Calculated properties

We ran DFT-r2SCAN on cubic ScHfFe4 [F-43m] and found that its main component Vzz of the EFG tensor at Sc is 0.00 ×10²¹ V/m², its main component Vzz of the EFG tensor at Hf is 0.00 ×10²¹ V/m², its main component Vzz of the EFG tensor at Fe is -6.20 ×10²¹ V/m² and its η of the EFG at Fe is 0.00.
We ran DFT-r2SCAN on hexagonal Th3Ni5 [P-62m] and found that its main component Vzz of the EFG tensor at Th is 10.6 ×10²¹ V/m², its η of the EFG at Th is 0.27, its magnitude of the Th quadrupole coupling constant is 799 MHz and its maximum thorium nuclear quadrupole resonance (NQR) frequency is 236 MHz.
We ran r2SCAN+rVV10 on triclinic C24H40O2 [P-1] and found that its main component Vzz of the EFG tensor at O is -17.5 ×10²¹ V/m², its η of the EFG at O is 0.90, its magnitude of the O quadrupole coupling constant is 10.8 MHz and its maximum oxygen nuclear quadrupole resonance (NQR) frequency is 2.91 MHz.
We ran DFT-r2SCAN on orthorhombic SrCu3Al2 [Cmcm] and found that its main component Vzz of the EFG tensor at Sr is -3.53 ×10²¹ V/m², its η of the EFG at Sr is 0.72, its magnitude of the Sr quadrupole coupling constant is 26.0 MHz, its maximum strontium nuclear quadrupole resonance (NQR) frequency is 4.15 MHz, its main component Vzz of the EFG tensor at Al is -0.84 ×10²¹ V/m² and its η of the EFG at Al is 0.90.
When tetragonal Sc2MnAl [P4/mmm] is calculated with DFT-r2SCAN, the main component Vzz of the EFG tensor at Sc is -0.35 ×10²¹ V/m², the η of the EFG at Sc is 0.00, the magnitude of the Sc quadrupole coupling constant is 1.84 MHz, the maximum scandium nuclear quadrupole resonance (NQR) frequency is 0.394 MHz, the main component Vzz of the EFG tensor at Mn is 1.47 ×10²¹ V/m² and the η of the EFG at Mn is 0.00.
We ran DFT-r2SCAN on orthorhombic Mg6Sn5Bi [Immm] and found that its main component Vzz of the EFG tensor at Bi is -30.9 ×10²¹ V/m², its η of the EFG at Bi is 0.76, its magnitude of the Bi quadrupole coupling constant is 315 MHz and its maximum bismuth nuclear quadrupole resonance (NQR) frequency is 50.0 MHz.
We ran DFT-r2SCAN on tetragonal Zr2Pd3Ag [P4mm] and found that its main component Vzz of the EFG tensor at Ag is -4.22 ×10²¹ V/m² and its η of the EFG at Ag is 0.00.
We ran DFT-r2SCAN on orthorhombic WMnCo [Imma] and found that its main component Vzz of the EFG tensor at Co is 2.02 ×10²¹ V/m², its η of the EFG at Co is 0.10, its magnitude of the Co quadrupole coupling constant is 20.5 MHz and its maximum cobalt nuclear quadrupole resonance (NQR) frequency is 4.38 MHz.